DFT results

According to ωB97X-D3(BJ), gaseous IrS3⁺ (singlet, rearranged, cation of: iridium trisulfide) (remark: lacks the spin-orbit correction) has a shortest Ir-S distance of 2.039 Å.